DFT results

formula	symmetry	method	ΔHf [eV atom⁻¹]
In₄Si₃GeO₁₄	R3̄m	PBEsol	-2.12